1. film of Ta5Si3 on Si (111), with O segregated at the interface: r2SCAN interfacial energy γ 0.59 J/m^2
2. film of HfGa3 on AlSb (110): r2SCAN interfacial energy γ 1.08 J/m^2
3. film of HfRu on InGaAs2 (001): r2SCAN interfacial energy γ 0.85 J/m^2
4. Nb3Ga on 6H-SiC(0001): r2SCAN interfacial energy γ 1.50 J/m^2
5. V on SiGe(001): r2SCAN interfacial energy γ 0.20 J/m^2
6. film of NbS on GaN (000-1): r2SCAN interfacial energy γ 0.88 J/m^2
7. ZrGe on 3C-SiC(110): r2SCAN interfacial energy γ 2.21 J/m^2
8. film of Rh2P on Si (001): r2SCAN interfacial energy γ 0.10 J/m^2
9. TiSi2 on Si(001), with segregated Sc: r2SCAN interfacial energy γ 1.19 J/m^2
10. film of HfNi2Si2 on SiGe (001): r2SCAN interfacial energy γ 1.24 J/m^2
11. film of ScRu on α-Ga2O3 (0001): r2SCAN interfacial energy γ -1.03 J/m^2
12. film of PdGe on AlGaSb2 (110): r2SCAN interfacial energy γ 0.48 J/m^2
13. film of FeB4 on Ge (111): r2SCAN interfacial energy γ 1.29 J/m^2
14. film of YRh5 on α-Ga2O3 (0001): r2SCAN interfacial energy γ -1.07 J/m^2
15. film of WGe2 on InGaP2 (001): r2SCAN interfacial energy γ 1.23 J/m^2
16. film of Sn on AlSb (110): r2SCAN interfacial energy γ 0.40 J/m^2